Calculated properties

a rearranged form of fluorinated hexagonal La2O3(0001), with F, after adsorbing 1.7 HF per nm², 1.20 nm² cell | r²SCAN+rVV10 (remark: a rebuilt layer, which a real surface needn't reach) | avg. Bader partial charge, added H on 1 O 0.56 e | average H–O distance for added H with 1 bonded O neighbours 0.963 angstrom
surface reaction AlH2(Me-amd)(ads) → AlH2(ads) + Me-amd(ads) on Cu(111), Me-amd: N,N'-dimethylacetamidinate | harmonic transition-state theory on rev-vdW-DF2 (remark: this method missed its lab check on barriers; DFT didn't follow the whole path) | log10 k_fwd (s⁻¹) at 200 °C 6.9 | log10 k_fwd (s⁻¹) at 300 °C 8.0 | log10 k_fwd (s⁻¹) at 400 °C 8.8 | log10 of the reaction probability per gas-surface collision at 300 °C -1.6